[r²SCAN+rVV10] R-3m BaSiF6(10-10) on Fm-3m NaF(100): ideal work of separation (W_sep) = 0.335 J m-2, shortest film–substrate distance = 2.19 angstrom, interfacial dipole energy = 0.747 eV
[r²SCAN+rVV10] I41md NbP(103) on Fdd2 Au2O3(100) (remark: this method failed a lab check: work of separation): ideal work of separation (W_sep) = 3.28 J m-2
[r²SCAN+rVV10] TiO2(112) [I41/amd]/MgIn2S4(100) interface: ideal work of separation (W_sep) = 0.875 J m-2, shortest film–substrate distance = 1.97 angstrom, interfacial dipole energy = 0.00478 eV
[r²SCAN+rVV10] Cu2CdGeTe4(001)/Ba3In2O6(001) interface: ideal work of separation (W_sep) = 0.735 J m-2, shortest film–substrate distance = 1.93 angstrom, interfacial dipole energy = 1.52 eV